First-principles data

According to HSE06, lanthanum bismuthide in P4/mmm (at 6 GPa) has a computed E_g of 0.00 eV. Experimentally, LaBi (NaCl type, Fm-3m) at ambient pressure has a band gap of 0 eV (a metal, no gap).